Within CHGNet 0.3.0 (machine-learned potential), a 2D form of VOBr (+4% uniaxial strain along a shortest lattice vector) is found to have an elastic strain energy of 5.693 meV atom⁻¹ and an in-plane uniaxial stress (+ tensile, − compressive) of 2.154 N/m.

Within PBEsol, rock-salt AlAs is found to have a B_0 of 90 GPa. In the lab, AlAs (zincblende, F-43m) shows a bulk modulus of 77 GPa.

Within PBE, Al3Ga2BP6 (P3m1) is found to have a calculated VBM–CBM gap of 0.61 eV.

Within r2SCAN, PdLa (Cmcm) is found to have a calculated VBM–CBM gap of 0.00 eV.

ordered TiGa0.5Al0.5 (Pmmm) was studied in PBE, where its atomic volume equals 16.0 Å3/atom.

Within vdW-DF-cx, ordered Ga0.25Sc0.75N (P-6m2) is found to have an E_form of -1.79 eV/atom.

Within PBE, NiIrSi (F-43m) (remark: without LO-TO splitting) is found to have an ω_max(Γ) of 256 cm^-1.

Within LDA, TaTiO4 (Cmmm) is found to have an E_form of -3.21 eV/atom.